DFT results

| crystal | space group | theory | result |
|---|---|---|---|
| ordered Ga1.875Al0.125Sn0.875Si0.125O5 | Pm | r²SCANh | formation energy -2.03 eV per atom |
| Cs2SrF4 | I4/mmm | r²SCAN+rVV10 | mass density 4.36 g/cm^3; E_compound − E_competing phases 27 meV atom⁻¹; cohesive energy 4.48 eV per atom |